First-principles data

When Mn₃Ga (space group Pm-3n) is calculated with MACE-MPA-0 (machine-learned potential) (remark: not the ground state), the softest optical mode frequency at q = 0 (negative if unstable) is 81.24 cm-1.